Simulation summary

MACE-MPA-0 (machine-learned potential) gives Mo6SnPb (space group No. 200) an average volume per atom of 16.8 Å³/atom.

HSE gives In4BaAs2 (space group R-3m) a calculated band gap of 0.00 eV.

r²SCAN gives VRuCoNi (space group No. 47) (remark: doubtful) a bulk modulus B of 222 GPa.

mBJ predicts that LaAuO2 (space group No. 58) has a calculated direct band gap of 3.233 eV.

r²SCAN gives ScMnCl5 (space group No. 15) (spins 90° spiral) a magnetic moment per atom of 0.00 μ_B/atom.

GGA-PBEsol predicts that ZnY2SiN4 (space group I-42m) (on the lattice of ZnY2GeN4) has an elastic stiffness c33 of 153.4 GPa, an elastic stiffness c44 of 26.57 GPa, a Voigt-Reuss-Hill Poisson ratio ν_VRH of 0.372, an isotropic aggregate VP of 5.650 km s⁻¹, a polycrystalline transverse sound velocity of 2.552 km s⁻¹ and a ΘD (elastic) of 351.2 K.

DFT-LDA gives Nb4MoGa (space group No. 124) (on the lattice of Hf4MoGa) a mean density of states in a window of roughly ±0.4 eV centred on EF of 1.257 states/eV per atom.

HSE gives WRu (space group Pm-3m) a mean density of states in a window of roughly ±0.2 eV centred on EF of 0.786 states/eV per atom, a spin polarization P close to the Fermi level of 40.72 % and a highest spin moment of any atom of 0.958 μB.

GGA-PBEsol gives Ti2BAs (space group No. 63) a formation energy from the elements of -0.80 eV/atom.

r²SCAN gives ordered In0.5Ga2.5BP4 (space group No. 160) (+1.6% uniaxial strain along [0001], other dimensions held) an average nearest-neighbor distance ⟨dNN⟩ of 2.238 Å, a minimum first-shell distance around B of 1.971 Å and a longest B bond length in the first coordination shell of 1.972 Å.

r²SCAN predicts that Ti3Sn (space group Pmmn) (-1% uniaxial strain along [001]) has a longest Sn bond length in the first coordination shell of 3.039 Å and an average transverse strain of 0.251 %.

PBEsol+DMFT gives V4W3 (space group I4/mmm) a max. long-lived d moment (PM state) of 0.223 μB, a largest unscreened (instantaneous) d-shell local moment of 1.847 μB and a mass enhancement factor of 1.189.

r²SCAN+rVV10 predicts that Mg2Au5P2 (space group No. 123) has a formation energy from the elements of -0.13 eV/atom.

HISS predicts that Mn2Te (space group No. 63) (remark: not the ground state) has a calculated band gap of 0.00 eV.

PET-OMat-S (machine-learned potential) predicts that Ti2RuNi2Pt5 (space group No. 123) has an average volume per atom of 14.4 Å³/atom.

AM05 gives Ta2NbC3 (space group No. 65) a calculated band gap of 0.00 eV.

HSE gives Au2CdSnS4 (space group Pmn21) (on the lattice of Au2CdGeS4) a calculated band gap of 1.63 eV.

r²SCAN predicts that Pb3Te2Br2 (space group No. 12) (-1.5% biaxial strain in the (001) plane) has an average volume per atom of 37.4 Å³/atom.

rVV10 gives ordered ZrSe1.2Te0.8 (space group No. 164) (-0.5% biaxial strain in the (0001) plane) a mean density of states in a window of roughly ±0.4 eV centred on EF of 0.297 states/eV per atom, an energy relative to the unstrained structure of 0.418 meV/atom and a half-trace of the in-plane stress tensor (compression negative) of -0.526 GPa.

r²SCAN gives Rb2SBr4 (space group No. 139) an average volume per atom of 37.8 Å³/atom.

PET-OMat-S (machine-learned potential) predicts that VCo4Ga3 (space group No. 123) has an elastic stiffness c44 of 99.60 GPa, a Voigt-Reuss-Hill Poisson ratio ν_VRH of 0.339, an isotropic aggregate VP of 5.431 km s⁻¹, a polycrystalline transverse sound velocity of 2.681 km s⁻¹ and a ΘD (elastic) of 390.9 K.

PET-OMat-S (machine-learned potential) predicts that Hf5AgIn4 (space group No. 123) has a Voigt–Reuss–Hill shear modulus of 46.12 GPa, a VRH-averaged elastic modulus E of 119.6 GPa, an elastic stiffness c11 of 151.2 GPa, an elastic stiffness c12 of 73.98 GPa, an elastic stiffness c13 of 70.16 GPa and an elastic stiffness c33 of 149.3 GPa.

PET-OMat-S (machine-learned potential) gives CrMnIrNi (space group No. 47) (remark: not the ground state) a Voigt–Reuss–Hill shear modulus of 119.4 GPa, a VRH-averaged elastic modulus E of 248.7 GPa, a Voigt-Reuss-Hill Poisson ratio ν_VRH of 0.041, an isotropic aggregate VP of 4.556 km s⁻¹, a polycrystalline transverse sound velocity of 3.152 km s⁻¹ and a ΘD (elastic) of 441.5 K.

rVV10 gives S2As2O9 (space group No. 14) (at 1 GPa) a frequency of the lowest Γ-point optical mode (negative values denote imaginary frequencies) of 30.05 1/cm.